Crystal	Symmetry	Case	Functional	Remark	Result	experiment
Ni3In2Se2	R-3m	+1% biaxial strain in the (0001) plane	GGA-PBEsol	-	mean atomic volume 16.8 Å^3/atom	-
tetragonal ZrPt6Ag intermetallic	P4/mmm, No. 123	+2.4% biaxial strain in (001), no Poisson relaxation	GGA-PBEsol	-	DOS near E_F (about ±0.2 eV) 0.922 states/eV per atom; energy difference ΔE with respect to the unstrained lattice 27.23 meV atom⁻¹; average in-plane stress (tensile positive) 10.88 GPa	-
orthorhombic titanium cobalt silicide (TiCoSi)	Pnma, No. 62	at 8 GPa	PBEsol+DMFT	-	max. long-lived d moment (PM state) 0.134 μB; max. d-shell μ_inst 1.615 μB; effective mass enhancement 1.238	-
cubic SiSn	F-43m, No. 216	(111) plane strained biaxially by -0.75%	PET-OMat-S (machine-learned potential)	-	lowest zone-center optical phonon frequency (negative if imaginary) 338.9 1/cm	-
triclinic C2H18CdN2O12S2	P-1, No. 2	+1.6% biaxial strain in (001), no Poisson relaxation	rVV10	-	effective mass of electrons 0.82 m_0	-
tetragonal Ti5Co intermetallic	P4/mmm, No. 123	-	PET-OMat-S (machine-learned potential)	-	Voigt–Reuss–Hill shear modulus 44.80 GPa; isotropic Young's modulus in the Voigt–Reuss–Hill (VRH) scheme 119.1 GPa; elastic tensor component C11 185.7 GPa; elastic tensor component C12 76.44 GPa; elastic tensor component C13 91.37 GPa; elastic tensor component C33 156.3 GPa	-
hexagonal yttrium nickel silicide (YNi3Si2)	P6/mmm, No. 191	-	LDA	-	E_f -0.79 eV/atom	-
monoclinic AsCs2Cu2PRb2	Pm, No. 6	-	r²SCAN	-	calculated E_gap 1.07 eV	-
orthorhombic antiperovskite Ca3OSi	Pnma, No. 62	uniaxial [100] strain of -1.5%	MACE-MPA-0 (machine-learned potential)	-	energy difference ΔE with respect to the unstrained lattice 1.631 meV atom⁻¹; tension-positive uniaxial stress -1.623 GPa	-
cubic lithium germanide (Li3Ge)	Fm-3m, No. 225	-	LDA	-	DOS near E_F (about ±0.2 eV) 0.312 states/eV per atom; average v_F 7.865 10⁵ m/s	-
monoclinic MnZnCd2In3 intermetallic	C2/m, No. 12	-	HSE	doubtful	DOS near E_F (about ±0.2 eV) 0.391 states/eV per atom	-
tetragonal As4CdCuGe2	I-4, No. 82	-	MACE-MPA-0 (machine-learned potential)	-	Voigt–Reuss–Hill shear modulus 20.65 GPa; isotropic Young's modulus in the Voigt–Reuss–Hill (VRH) scheme 55.30 GPa; elastic tensor component C11 76.24 GPa; elastic tensor component C12 52.44 GPa; elastic tensor component C13 47.03 GPa; elastic tensor component C33 70.90 GPa	-
GaSbSe	Cm	at 1 GPa	rev-vdW-DF2	doubtful	effective mass of electrons 0.57 m_0	-
SrVS3	Pm-3m	on the lattice of SrSiS3	WC	-	DOS near E_F (about ±0.2 eV) 0.577 states/eV per atom; largest on-site spin moment 0.000 μB	-
hexagonal Li3Sb	P63/mmc	+3.6% biaxial strain in the (0001) plane, other dimensions held	optB88-vdW	-	energy difference ΔE with respect to the unstrained lattice 12.57 meV atom⁻¹; average in-plane stress (tensile positive) 2.571 GPa	-
V3Re4	R-3	-	r²SCAN	-	mean atomic volume 14.0 Å^3/atom	-
La4PdAg3	Pmm2	-	GGA-PBEsol	-	lowest zone-center optical phonon frequency (negative if imaginary) 20.06 1/cm	-
monoclinic Co2HfSi6TiZr2	Cm, No. 8	-	SevenNet-l3i5 (machine-learned potential)	doubtful: it relaxed to a cell whose proportions differ from the given one's by over 8%	mean atomic volume 15.9 Å^3/atom	-
wurtzite zinc selenide	P63mc, No. 186	wurtzite starting geometry	MS2	-	calculated direct band gap 1.707 eV	band gap = 2.83 eV (wurtzite, 300 K, direct)
trigonal tantalum molybdenum carbide (Ta4Mo2C3)	P3m1, No. 156	same cell size and shape as Ta4Cr2C3	LDA	doubtful: the average over energy may be far from the value at the Fermi level itself, and can even change the other way	DOS near E_F (about ±0.2 eV) 0.331 states/eV per atom	-
monoclinic Ag2SSnTe3Zn	Cm, No. 8	(001) plane strained biaxially by +1%	r²SCAN	-	energy difference ΔE with respect to the unstrained lattice 0.825 meV atom⁻¹; average in-plane stress (tensile positive) 0.458 GPa	-
hexagonal Nb2VMn3 intermetallic	P63/mmc, No. 194	120° spin structure	GGA-PBEsol	-	energy relative to the ferromagnetically initialized state -0.457 meV per Mn atom	-
tetragonal Ni3Pd intermetallic	I4/mmm, No. 139	-	EAM (force field)	-	compression modulus 157 GPa	-
orthorhombic tungsten titanium vanadium oxide (W2TiVO8)	Cmmm, No. 65	-	HSE	not the ground state	DOS near E_F (about ±0.4 eV) 0.128 states/eV per atom; spin polarisation in the vicinity of the Fermi level 10.07 %; largest on-site spin moment 1.614 μB	-